DFT results

1. wurtzite GaP (P63mc), +0.75% biaxial strain in the (0001) plane: DFT (PBE) total energy per atom referenced to zero strain 1.193 meV/atom, mean in-plane stress (negative in compression) 1.354 GPa
2. BeZnSTe (Cm, #8), under biaxial strain of -1.6% in the (001) plane: DFT (PBEsol) total energy per atom referenced to zero strain 4.211 meV/atom, mean in-plane stress (negative in compression) -1.942 GPa
3. rock-salt AgCl (Fm-3m), +4.5% shear strain between [001] and [110]: GFN1-xTB (tight binding) total energy per atom referenced to zero strain 0.352 meV/atom, stress in shear 0.117 GPa
4. Cu2ZnSnS3Se (P1), +3.6% uniaxial strain along [010]: DFT (PBEsol) total energy per atom referenced to zero strain 4.045 meV/atom, tension-positive uniaxial stress 1.882 GPa
5. Li2GaAlO4 (C2221), -1% biaxial strain in the (001) plane: SevenNet-0+D3(BJ) (machine-learned potential) total energy per atom referenced to zero strain 0.818 meV/atom, mean in-plane stress (negative in compression) -1.190 GPa
6. YScN2 (P4/mmm), -4.5% uniaxial strain along [100], other dimensions held: DFT (PBEsol) total energy per atom referenced to zero strain 33.23 meV/atom, tension-positive uniaxial stress -18.90 GPa
7. GeSi2 (Cm), +1% uniaxial strain along [010]: DFT (PBEsol) total energy per atom referenced to zero strain 0.964 meV/atom, tension-positive uniaxial stress 1.467 GPa
8. TaNbV2N4 (Pmm2, #25), under biaxial strain of +1% in the (001) plane: PET-OMat-S (machine-learned potential) total energy per atom referenced to zero strain 4.604 meV/atom, mean in-plane stress (negative in compression) 7.337 GPa
9. WPN3 (Amm2, #38), under biaxial strain of -1% in the (010) plane: DFT (PBEsol) total energy per atom referenced to zero strain 3.896 meV/atom, mean in-plane stress (negative in compression) -4.522 GPa
10. TiMoAlC (P-3m1), +3% biaxial strain in the (0001) plane: PET-OMat-S (machine-learned potential) total energy per atom referenced to zero strain 23.46 meV/atom, mean in-plane stress (negative in compression) 8.696 GPa
11. PbSnSTe (C2/m), -0.5% uniaxial strain along [010]: DFT (PBE) total energy per atom referenced to zero strain 0.124 meV/atom, tension-positive uniaxial stress -0.256 GPa
12. Cd2ZnCl6 (P-3m1, #164), uniaxially strained by +3% along [11-20]: r2SCAN+D3(BJ) total energy per atom referenced to zero strain 2.258 meV/atom, tension-positive uniaxial stress 1.111 GPa
13. MgCd3Zn4O8 (P3m1, #156), under biaxial strain of +0.75% in the (0001) plane: DFT (PBE) total energy per atom referenced to zero strain 0.653 meV/atom, mean in-plane stress (negative in compression) 1.117 GPa
14. β-germanium nitride (P63/m, #176), uniaxially strained by +2% along [0001]: PET-MAD-S 1.6 (machine-learned potential) total energy per atom referenced to zero strain 5.141 meV/atom, tension-positive uniaxial stress 6.865 GPa
15. FePt2Mn (Pmmm, #47), uniaxially strained by -3% along [010]: PET-OMat-S (machine-learned potential) total energy per atom referenced to zero strain 7.518 meV/atom, tension-positive uniaxial stress -5.920 GPa
16. TiNb2CN2 (Imm2, #44), +2.25% strain along the [001] axis, no transverse cell relaxation: PET-OMAD-S (machine-learned potential) total energy per atom referenced to zero strain 7.238 meV/atom, tension-positive uniaxial stress 9.803 GPa